HSE06 on r2SCAN geometries predicts that an In atom (bonded to 5 O at 2.05 to 2.42 Å) in a-InGaZnO₄ at a low density of 4.75 g/cm³ (quenched sample no. 7, free of defects) (remark: such values missed their lab check, which had only other elements; a learned potential made the glass) has a ¹¹⁵In C_Q of 451 MHz. LAK on r2SCAN geometries predicts that an In atom (bonded to 6 O; 2.60 Å from the defect) at interstitial H (charge +1; as a hydroxyl; nearest metals In at 2.6 Å, In at 2.6 Å, In at 2.8 Å, In at 2.9 Å and In at 3.1 Å) in amorphous 3:1:1 indium-gallium-zinc oxide (remark: such values missed their lab check, which had only other elements; a learned potential made the glass) has a ¹¹⁵In C_Q of 140 MHz. HSE06 on r2SCAN geometries predicts that an In atom (bonded to 5 O; 3.96 Å from the defect) (the higher in coupling of 2 such) at an O vacancy (charge 0; the missing O was bonded to 3 In; nearest metals In at 1.9 Å, In at 2.4 Å, In at 3.1 Å, In at 3.7 Å and In at 3.8 Å) in amorphous In₂O₃ (a-In₂O₃) (remark: such values missed their lab check, which had only other elements; a learned potential made the glass; the structure isn't a minimum in HSE06; it may ionize in a larger cell; includes a lasting rearrangement of the glass) has a ¹¹⁵In C_Q of 302 MHz.